triclinic Ag2Nb4O7(SeO3)4 in P-1 / DFT-r2SCAN / G 33.7 GPa / Young's modulus 85.9 GPa / Poisson coefficient 0.28 / ρ_calc 4.77 g/cc / bulk modulus of elasticity 58.0 GPa / universal elastic anisotropy index 1.5